{"compound": "BaLaFeO4", "space_group": "Pnma", "method": "r2SCAN+U", "electron effective mass [electron masses]": 10.00}
{"compound": "orthorhombic Ca2MgWN4", "space_group": "Pmn2_1, no. 31", "method": "r2SCAN", "electron effective mass [electron masses]": 1.60}
{"compound": "triclinic Bi2AuPuO8", "space_group": "P-1, no. 2", "method": "r2SCAN", "electron effective mass [electron masses]": 1.80}
{"compound": "monoclinic RbSrNbSe4", "space_group": "P2_1/m, no. 11", "method": "r2SCAN+rVV10", "electron effective mass [electron masses]": 1.30}
{"compound": "orthorhombic BaSrZnO3", "space_group": "Cmcm, no. 63", "method": "r2SCAN", "electron effective mass [electron masses]": 0.43}
{"compound": "cubic K2IrH6", "space_group": "Fm-3m, no. 225", "method": "r2SCAN", "electron effective mass [electron masses]": 6.00}
{"compound": "monoclinic K2Ni(C4O2S2)2·2H2O", "space_group": "P2_1/c, no. 14", "method": "r2SCAN+rVV10", "electron effective mass [electron masses]": 15.00}
{"compound": "monoclinic BaV(AsO4)2", "space_group": "C2/m, no. 12", "method": "r2SCAN+U", "electron effective mass [electron masses]": 9.30}